Calculated properties

As₂BRb₃ (C2/c), sheared by +1.8% between the [001] and [010] axes
functional: PBEsol
remark: without LO-TO splitting
ω_max(Γ): 973 cm-1

Pd7Zn (Fm-3m)
functional: PET-MAD-S 1.6 (machine-learned potential)
remark: without LO-TO splitting
ω_max(Γ): 242 cm-1

α-cristobalite GaO₄P
functional: PBEsol
remark: without LO-TO splitting
ω_max(Γ): 1157 cm-1

TiO2 (Pnma)
functional: PBEsol
remark: without LO-TO splitting
ω_max(Γ): 711 cm-1
measured: TiO2 (rutile, P42/mnm): highest zone-centre phonon = 826 cm⁻¹ (single crystal, B2g mode)